First-principles data

rhombohedral ScAgSeTe (R-3m, No. 166), external pressure of 0.5 GPa
functional: MACE-MPA-0 (machine-learned potential)
volume: 25.1 Å³/atom

rhombohedral Li₂ReBr₆ (R-3, No. 148)
functional: BEEF-vdW
remark: not the ground state
volume: 28.1 Å³/atom

orthorhombic ordered In₀.₂₅Al₀.₂₅Ga₀.₅P (Pmm2, No. 25)
functional: PBEsol+D3(BJ)
volume: 21.2 Å³/atom

monoclinic ordered Sc₃Pt₂Al₀.₅Ga₀.₅ (C2/m, No. 12)
functional: GGA-PBEsol
volume: 18.4 Å³/atom

Y3NiAl5 (P-62m)
functional: r2SCAN-L
volume: 19.8 Å³/atom

LaCoSi3 (I4mm)
functional: PET-OMat-S (machine-learned potential)
volume: 16.9 Å³/atom

trigonal WMo₂S₅Te (P3m1, No. 156)
functional: rVV10
volume: 19.6 Å³/atom

tetragonal Ca₄BiTe₂Br (I4/mmm, No. 139), external pressure of 0.5 GPa
functional: GGA-PBEsol
volume: 30.6 Å³/atom